With r2SCAN+rVV10, we obtain for a surface Hf atom (bonded to 6 O, and to Cl of the adsorbate; 1.6 Å below the adsorbate-free surface's top heavy atom; one of 2 alike) beside intact adsorbed NbCl5 on hydroxylated m-HfO₂(1̄11) slab with 2.3 singly coordinated and 2.3 bridge-bonded OH groups per nm² of surface (coverage 0.76 per nm²) (remark: a bond of the surface opens) a shortest Hf–O bond length of 2.05 angstrom, a longest Hf-O bond distance of 2.29 angstrom and a d(Hf–Cl_ads) of 2.61 angstrom.